Calculations on a single Ir adatom on W(211) with transition-state theory on PBEsol (remark: the same calculation in r2SCAN+rVV10 missed its lab check on barriers; the search for paths was incomplete; a saddle lies slightly off the traced path; the prefactor is assumed, and may be tenfold off) yield a site-exchange rate per path with a top-layer atom, 25 °C of 1e-18 s⁻¹, a site-exchange rate per path with a top-layer atom, 100 °C of 1.2e-12 s⁻¹, a site-exchange rate per path with a top-layer atom, 250 °C of 9.8e-06 s⁻¹ and a site-exchange rate per path with a top-layer atom, 400 °C of 0.067 s⁻¹.

Calculations on a single Ru adatom on Co-substituted Cu(100) (Co in 1/4 of the top layer) with transition-state theory on r²SCAN+rVV10 with PBEsol's prefactor (remark: not checked against measurements; the added element's arrangement is assumed; the prefactor is assumed, and may be tenfold off) yield a site-exchange rate per path with a top-layer atom, 25 °C of 0.00094 s⁻¹, a site-exchange rate per path with a top-layer atom, 100 °C of 1.3 s⁻¹, a site-exchange rate per path with a top-layer atom, 250 °C of 5100 s⁻¹ and a site-exchange rate per path with a top-layer atom, 400 °C of 500000 s⁻¹.

With transition-state theory on r²SCAN+rVV10, we obtain for a single molybdenum adatom on molybdenum (110) with gold on a quarter of the top-layer lattice sites (remark: not checked against measurements; the adatom is metastable, as it's lower once it enters or rearranges the surface; the added element's arrangement is assumed; the prefactor is assumed, and may be tenfold off) a site-exchange rate per path with a top-layer atom, 25 °C of 0.00018 s⁻¹, a site-exchange rate per path with a top-layer atom, 100 °C of 0.32 s⁻¹, a site-exchange rate per path with a top-layer atom, 250 °C of 1600 s⁻¹ and a site-exchange rate per path with a top-layer atom, 400 °C of 180000 s⁻¹.

Calculations on a single Mo adatom on Mg-substituted Ru(0001) (Mg in 1/4 of the top layer) with transition-state theory on RPBE with PBEsol's prefactor (remark: not checked against measurements; the added element's arrangement is assumed; the prefactor is assumed, and may be tenfold off) yield a site-exchange rate per path with a top-layer atom, 25 °C of 2.5e-31 s⁻¹, a site-exchange rate per path with a top-layer atom, 100 °C of 1.2e-22 s⁻¹, a site-exchange rate per path with a top-layer atom, 250 °C of 9.6e-13 s⁻¹ and a site-exchange rate per path with a top-layer atom, 400 °C of 3e-07 s⁻¹.

With transition-state theory on r²SCAN+rVV10 with PBEsol's prefactor, we obtain for a single adatom of Co on the Ta(110) substrate capped with one pseudomorphic Ti layer (remark: not checked against measurements; functionals disagree on its spin; the added element's arrangement is assumed; the prefactor is assumed, and may be tenfold off) a site-exchange rate per path with a top-layer atom, 25 °C of 1.9e-06 s⁻¹, a site-exchange rate per path with a top-layer atom, 100 °C of 0.0079 s⁻¹, a site-exchange rate per path with a top-layer atom, 250 °C of 100 s⁻¹ and a site-exchange rate per path with a top-layer atom, 400 °C of 19000 s⁻¹.

Calculations on a single Ru adatom on Rh(100) with transition-state theory on PBEsol with r²SCAN+rVV10's prefactor (remark: the same calculation in r2SCAN+rVV10 missed its lab check on barriers; functionals disagree on its spin; the prefactor is assumed, and may be tenfold off) yield a site-exchange rate per path with a top-layer atom, 25 °C of 9.6e-07 s⁻¹, a site-exchange rate per path with a top-layer atom, 100 °C of 0.0049 s⁻¹, a site-exchange rate per path with a top-layer atom, 250 °C of 82 s⁻¹ and a site-exchange rate per path with a top-layer atom, 400 °C of 18000 s⁻¹.

With transition-state theory on r²SCAN+rVV10 with RPBE's prefactor, we obtain for a single Mo adatom on Au-substituted Co(0001) (Au in 1/4 of the top layer) (remark: not checked against measurements; functionals disagree on its spin; the added element's arrangement is assumed; the prefactor is assumed, and may be tenfold off) a site-exchange rate per path with a top-layer atom, 25 °C of 4.2e-09 s⁻¹, a site-exchange rate per path with a top-layer atom, 100 °C of 7.3e-05 s⁻¹, a site-exchange rate per path with a top-layer atom, 250 °C of 5.0 s⁻¹ and a site-exchange rate per path with a top-layer atom, 400 °C of 2400 s⁻¹.

Calculations on Mo/Ir(100) (single adatom) with transition-state theory on r²SCAN+rVV10 (remark: this method missed its lab check on barriers; the prefactor is assumed, and may be tenfold off) yield a site-exchange rate per path with a top-layer atom, 25 °C of 2.4e-05 s⁻¹, a site-exchange rate per path with a top-layer atom, 100 °C of 0.069 s⁻¹, a site-exchange rate per path with a top-layer atom, 250 °C of 590 s⁻¹ and a site-exchange rate per path with a top-layer atom, 400 °C of 90000 s⁻¹.